{"compound": "RuRhPdPt", "space_group": "P4mm", "method": "DFT-r2SCAN", "reflectance (450 nm) [%]": 75, "reflectance (550 nm) [%]": 78, "reflectance (633 nm) [%]": 80, "reflectance (650 nm) [%]": 80}
{"compound": "LiAu5", "space_group": "Cmmm", "method": "DFT-r2SCAN", "reflectance (450 nm) [%]": 46, "reflectance (550 nm) [%]": 67, "reflectance (633 nm) [%]": 80, "reflectance (650 nm) [%]": 81}
{"compound": "ScTlPo2", "space_group": "R-3m", "method": "r²SCAN+rVV10", "reflectance (450 nm) [%]": 46, "reflectance (550 nm) [%]": 44, "reflectance (633 nm) [%]": 42, "reflectance (650 nm) [%]": 42}
{"compound": "Ca2Co3Ir2B4", "space_group": "Fmmm", "method": "DFT-r2SCAN", "reflectance (450 nm) [%]": 45, "reflectance (550 nm) [%]": 51, "reflectance (633 nm) [%]": 54, "reflectance (650 nm) [%]": 54}
{"compound": "Zr2Ta", "space_group": "C2/m", "method": "DFT-r2SCAN", "reflectance (450 nm) [%]": 52, "reflectance (550 nm) [%]": 55, "reflectance (633 nm) [%]": 58, "reflectance (650 nm) [%]": 59}
{"compound": "NiRhZn", "space_group": "P-3m1", "method": "DFT-r2SCAN", "reflectance (450 nm) [%]": 58, "reflectance (550 nm) [%]": 66, "reflectance (633 nm) [%]": 63, "reflectance (650 nm) [%]": 63}
{"compound": "La8InAl2", "space_group": "Immm", "method": "DFT-r2SCAN", "reflectance (450 nm) [%]": 64, "reflectance (550 nm) [%]": 66, "reflectance (633 nm) [%]": 66, "reflectance (650 nm) [%]": 65}
{"compound": "Ti6GaSb2", "space_group": "P-62m", "method": "DFT-r2SCAN", "reflectance (450 nm) [%]": 51, "reflectance (550 nm) [%]": 44, "reflectance (633 nm) [%]": 50, "reflectance (650 nm) [%]": 52}
{"compound": "Ba3AuAl4", "space_group": "Pmmn", "method": "DFT-r2SCAN", "reflectance (450 nm) [%]": 48, "reflectance (550 nm) [%]": 49, "reflectance (633 nm) [%]": 51, "reflectance (650 nm) [%]": 51}
{"compound": "ZrNiPt2", "space_group": "P4/mmm", "method": "DFT-r2SCAN", "reflectance (450 nm) [%]": 62, "reflectance (550 nm) [%]": 57, "reflectance (633 nm) [%]": 59, "reflectance (650 nm) [%]": 59}
{"compound": "BaRhIrAs2", "space_group": "I-4m2", "method": "DFT-r2SCAN", "reflectance (450 nm) [%]": 37, "reflectance (550 nm) [%]": 38, "reflectance (633 nm) [%]": 41, "reflectance (650 nm) [%]": 41}
{"compound": "ScTaFe4", "space_group": "F-43m", "method": "DFT-r2SCAN", "reflectance (450 nm) [%]": 56, "reflectance (550 nm) [%]": 60, "reflectance (633 nm) [%]": 62, "reflectance (650 nm) [%]": 62}
{"compound": "Li4Pd3", "space_group": "I4/mmm", "method": "DFT-r2SCAN", "reflectance (450 nm) [%]": 53, "reflectance (550 nm) [%]": 56, "reflectance (633 nm) [%]": 59, "reflectance (650 nm) [%]": 62}
{"compound": "Pd8Bi2Se", "space_group": "C2/m", "method": "DFT-r2SCAN", "reflectance (450 nm) [%]": 52, "reflectance (550 nm) [%]": 57, "reflectance (633 nm) [%]": 57, "reflectance (650 nm) [%]": 57}
{"compound": "HfSbAs", "space_group": "P4/nmm", "method": "DFT-r2SCAN", "reflectance (450 nm) [%]": 49, "reflectance (550 nm) [%]": 56, "reflectance (633 nm) [%]": 56, "reflectance (650 nm) [%]": 55}
{"compound": "SrYMgIn", "space_group": "F-43m", "method": "DFT-r2SCAN", "reflectance (450 nm) [%]": 57, "reflectance (550 nm) [%]": 55, "reflectance (633 nm) [%]": 58, "reflectance (650 nm) [%]": 59}
{"compound": "Mo4SnGeC2", "space_group": "P-6m2", "method": "DFT-r2SCAN", "reflectance (450 nm) [%]": 47, "reflectance (550 nm) [%]": 54, "reflectance (633 nm) [%]": 62, "reflectance (650 nm) [%]": 62}
{"compound": "Ba2PtGa", "space_group": "R3m", "method": "r²SCAN+rVV10", "reflectance (450 nm) [%]": 42, "reflectance (550 nm) [%]": 53, "reflectance (633 nm) [%]": 55, "reflectance (650 nm) [%]": 56}
{"compound": "Ti5TaC5", "space_group": "C2/m", "method": "DFT-r2SCAN", "reflectance (450 nm) [%]": 42, "reflectance (550 nm) [%]": 44, "reflectance (633 nm) [%]": 50, "reflectance (650 nm) [%]": 51}
{"compound": "YSc2Ag", "space_group": "Immm", "method": "DFT-r2SCAN", "reflectance (450 nm) [%]": 47, "reflectance (550 nm) [%]": 53, "reflectance (633 nm) [%]": 50, "reflectance (650 nm) [%]": 49}
{"compound": "BaCaSn3", "space_group": "Cmcm", "method": "DFT-r2SCAN", "reflectance (450 nm) [%]": 44, "reflectance (550 nm) [%]": 41, "reflectance (633 nm) [%]": 46, "reflectance (650 nm) [%]": 47}
{"compound": "AgGa4Sn", "space_group": "C2/m", "method": "DFT-r2SCAN", "reflectance (450 nm) [%]": 80, "reflectance (550 nm) [%]": 79, "reflectance (633 nm) [%]": 80, "reflectance (650 nm) [%]": 80}
{"compound": "Mg3Pd3Ga2", "space_group": "Cmcm", "method": "DFT-r2SCAN", "reflectance (450 nm) [%]": 48, "reflectance (550 nm) [%]": 71, "reflectance (633 nm) [%]": 78, "reflectance (650 nm) [%]": 79}
{"compound": "SrAu4Ga4", "space_group": "P42/nmc", "method": "DFT-r2SCAN", "reflectance (450 nm) [%]": 64, "reflectance (550 nm) [%]": 67, "reflectance (633 nm) [%]": 68, "reflectance (650 nm) [%]": 68}